Calculated properties

Calculations on a Ruddlesden–Popper KLaTiO4(100) slab (thickness t = 3.8 Å) with GGA-PBEsol yield a surface formation energy of 0.7 J m⁻².
With GGA-PBEsol, we obtain for Cu4Cl3Br (space group P3m1) an a of 3.769 angstrom and a unit-cell edge length c of 12.52 angstrom.